Simulation summary

formula & case & theory & remark & result \\
\hline
amorphous SiO$_2$ with 4.1 OH per 100 Å² of surface & reaction O-[C6H15Si]* + Ru(EtCp)2 → O-Ru(EtCp)* + [C6H15Si]EtCp (Ru(EtCp)2 = bis(ethylcyclopentadienyl)ruthenium) at a full inhibitor layer of (tert-butyl)(dimethylamino)dimethylsilane (bound by SiMe2(tBu)(NMe2) + H* → SiC6H15* + C2H7N; 2.1 per nm²), less one molecule per cell,, 1.45 nm² cell & r²SCAN+rVV10 & not checked against measurements; from a constrained structure, not a true saddle; one patch of a glass that a learned potential made; the slab has a lower form & transition-state energy relative to the separated reactants 4.13 eV; reaction barrier from the adsorbed state 5.03 eV \\
HfO$_2$(-111) (monoclinic, chlorinated, terminal Cl 2.3/nm², bridging Cl 6.9/nm²) & bis(ethylbenzene)molybdenum adsorbed, 1.31 nm² cell, gas at 10 Pa & transition-state theory on r²SCAN+rVV10 & not checked against measurements; an electron probably moves on adsorption; includes the strain of a crowded layer & common logarithm of the fraction of sites occupied by the intact molecule at equilibrium at 250 °C, disregarding reactions -6.0 \\
clean TiN (100) facet & reaction MoCl5 → MoCl4* + Cl* at a full inhibitor layer of butanoic acid (bound by nPrCOOH → C4H7O2* + ½ H2; 5.6 per nm²), 1.78 nm² cell & r²SCAN+rVV10 & not checked against measurements; an unconfirmed saddle & transition-state energy relative to the separated reactants 0.50 eV; transition-state destabilization by the inhibitor (positive if raised), inhibited minus uninhibited surface at their respective best sites 6.13 eV \\
bare W(110) & tetrakis(dimethylamido)hafnium adsorbed on a full inhibitor layer of aniline (bound by aniline → C6H6N* + ½ H2; 2.7 per nm²), less one molecule per cell,, 1.48 nm² cell & rev-vdW-DF2//r²SCAN+rVV10 & not checked against measurements & molecular E$_{ads}$, negative for exothermic adsorption -0.88 eV \\
bare Ru(0001) & bis(cyclopentadienyl)dimethylhafnium adsorbed on a full inhibitor layer of acetic acid (bound by AcOH → C2H3O2* + ½ H2; 7.6 per nm²), 1.57 nm² cell & r²SCAN+rVV10 & - & min. d(H···H) between adsorbate and inhibitor 2.13 angstrom; vertical distance of the precursor's Hf above the undisturbed layer's highest heavy atom 4.5 angstrom; net QTAIM (Bader) charge of the adsorbed species 0.00 e \\
bare copper(110) & reaction MoO2Cl2 → MoO2Cl* + Cl* at a full inhibitor layer of aniline (bound by aniline → C6H6N* + ½ H2; 3.7 per nm²), less one molecule per cell,, 1.08 nm² cell, gas at 10 Pa & transition-state theory on rev-vdW-DF2//r²SCAN+rVV10 & not checked against measurements; an upper limit; with estimated vibrations & log10 of the site-normalized net reaction rate in s⁻¹ at 250 °C, with competing channels neglected 4.2; log10 of the site-normalized net reaction rate in s⁻¹ at 400 °C, with competing channels neglected 3.5; log10 of the site-normalized net reaction rate in s⁻¹ at 550 °C, with competing channels neglected 0.6 \\